Q: What does DFT (r2SCAN) give for the Ni-Pd-Al compound NiPd4Al5 (P4/mmm)?
A: The reflectivity for light of wavelength 450 nm is 33 %, the reflectivity for light of wavelength 550 nm is 33 %, the reflectivity for light of wavelength 633 nm is 69 % and the reflectivity for light of wavelength 650 nm is 73 %.

Task: estimate the DFT (r2SCAN) result for vanadium tungsten chromium boride (VW3Cr2B4) (Amm2).
Answer: reflectivity for light of wavelength 450 nm 53 %, reflectivity for light of wavelength 550 nm 55 %, reflectivity for light of wavelength 633 nm 53 % and reflectivity for light of wavelength 650 nm 55 %

Q: What does DFT (r2SCAN) give for the Mg-Hf-Ir-Ga compound MgHfIrGa (F-43m)?
A: The reflectivity for light of wavelength 450 nm is 43 %, the reflectivity for light of wavelength 550 nm is 45 %, the reflectivity for light of wavelength 633 nm is 46 % and the reflectivity for light of wavelength 650 nm is 47 %.

Q: What does DFT (r2SCAN) give for the W-Ru compound WRu5 (Amm2)?
A: The reflectivity for light of wavelength 450 nm is 67 %, the reflectivity for light of wavelength 550 nm is 66 %, the reflectivity for light of wavelength 633 nm is 65 % and the reflectivity for light of wavelength 650 nm is 65 %.

Task: estimate the DFT (r2SCAN) result for the La-Y-Ag-Au compound LaYAgAu (F-43m).
Answer: reflectivity for light of wavelength 450 nm 52 %, reflectivity for light of wavelength 550 nm 39 %, reflectivity for light of wavelength 633 nm 51 % and reflectivity for light of wavelength 650 nm 53 %

Task: estimate the DFT (r2SCAN) result for Ru5Si3 (P63/mcm).
Answer: reflectivity for light of wavelength 450 nm 53 %, reflectivity for light of wavelength 550 nm 50 %, reflectivity for light of wavelength 633 nm 55 % and reflectivity for light of wavelength 650 nm 55 %

Q: What does DFT (r2SCAN) give for the V-Cr-Mn compound V3Cr4Mn (P4/mmm)?
A: The reflectivity for light of wavelength 450 nm is 56 %, the reflectivity for light of wavelength 550 nm is 54 %, the reflectivity for light of wavelength 633 nm is 53 % and the reflectivity for light of wavelength 650 nm is 52 %.

Q: What does DFT (r2SCAN) give for the Hf-Ti-Fe compound Hf2TiFe3 (P4/mmm)?
A: The reflectivity for light of wavelength 450 nm is 55 %, the reflectivity for light of wavelength 550 nm is 53 %, the reflectivity for light of wavelength 633 nm is 51 % and the reflectivity for light of wavelength 650 nm is 51 %.